- lone Cr adatom at a square-microfaceted A step on Ir(111): transition-state theory on RPBE with r2SCAN+rVV10's prefactor (remark: the same calculation in r2SCAN+rVV10 missed its lab check on barriers; only a scale, as the barrier is under 3 kT) Γ_hop per path on the terrace at 400 °C 1.4e+11 s⁻¹
- isolated Sb atom adsorbed at the B-type ledge of Hf(0001) (triangular microfacet geometry): transition-state theory on r2SCAN+rVV10 with PBEsol's prefactor (remark: this method missed its lab check on barriers; the slab's magnetism may be an artefact) Γ_hop per path on the terrace at 25 °C 5e+10 s⁻¹
- single Rh adatom at a close-packed step on the Au(100) surface: transition-state theory on PBEsol with r2SCAN+rVV10's prefactor (remark: the same calculation in r2SCAN+rVV10 missed its lab check on barriers; a lower route may have been missed; the adatom is metastable, as it's lower once it enters or rearranges the surface; functionals disagree on its spin) Γ_hop per path on the terrace at 25 °C 3.2e-10 s⁻¹, Γ_hop per path on the terrace at 100 °C 8.8e-06 s⁻¹, Γ_hop per path on the terrace at 250 °C 1.0 s⁻¹, Γ_hop per path on the terrace at 400 °C 650 s⁻¹
- isolated Zr atom adsorbed at the B-type ledge of Rh(111) (triangular microfacet geometry): transition-state theory on RPBE with PBEsol's prefactor (remark: the same calculation in r2SCAN+rVV10 missed its lab check on barriers) Γ_hop per path on the terrace at 25 °C 6.7e+07 s⁻¹, Γ_hop per path on the terrace at 100 °C 5.4e+08 s⁻¹, Γ_hop per path on the terrace at 250 °C 5.9e+09 s⁻¹, Γ_hop per path on the terrace at 400 °C 2.2e+10 s⁻¹
- lone Ag adatom at a square-microfaceted A step on Al(111): transition-state theory on RPBE with r2SCAN+rVV10's prefactor (remark: the same calculation in r2SCAN+rVV10 missed its lab check on barriers; only a scale, as the barrier is under 3 kT) Γ_hop per path on the terrace at 100 °C 8.5e+10 s⁻¹, Γ_hop per path on the terrace at 250 °C 1.9e+11 s⁻¹, Γ_hop per path on the terrace at 400 °C 2.9e+11 s⁻¹
- isolated Mn atom adsorbed at the B-type ledge of Re(0001) (triangular microfacet geometry): transition-state theory on RPBE with r2SCAN+rVV10's prefactor (remark: the same calculation in r2SCAN+rVV10 missed its lab check on barriers) Γ_hop per path on the terrace at 25 °C 5.7e+10 s⁻¹
- isolated Bi atom adsorbed at the B-type ledge of Pt(111) (triangular microfacet geometry): transition-state theory on PBEsol (remark: the same calculation in r2SCAN+rVV10 missed its lab check on barriers) Γ_hop per path on the terrace at 25 °C 9.2e+07 s⁻¹, Γ_hop per path on the terrace at 100 °C 6.6e+08 s⁻¹, Γ_hop per path on the terrace at 250 °C 6.2e+09 s⁻¹, Γ_hop per path on the terrace at 400 °C 2.2e+10 s⁻¹
- lone Zn adatom at a square-microfaceted A step on Ru(0001): transition-state theory on RPBE with PBEsol's prefactor (remark: the same calculation in r2SCAN+rVV10 missed its lab check on barriers; only a scale, as the barrier is under 3 kT) Γ_hop per path on the terrace at 25 °C 1.3e+11 s⁻¹, Γ_hop per path on the terrace at 100 °C 2.2e+11 s⁻¹, Γ_hop per path on the terrace at 250 °C 4e+11 s⁻¹, Γ_hop per path on the terrace at 400 °C 5.7e+11 s⁻¹
- lone Nb adatom at a square-microfaceted A step on Pd(111): transition-state theory on r2SCAN+rVV10 with PBEsol's prefactor (remark: this method missed its lab check on barriers; the adatom is metastable, as it's lower once it enters or rearranges the surface; the slab's magnetism may be an artefact; the prefactor is assumed, and may be tenfold off; only a scale, as the barrier is under 3 kT) Γ_hop per path on the terrace at 100 °C 3.4e+11 s⁻¹, Γ_hop per path on the terrace at 250 °C 7e+11 s⁻¹, Γ_hop per path on the terrace at 400 °C 1e+12 s⁻¹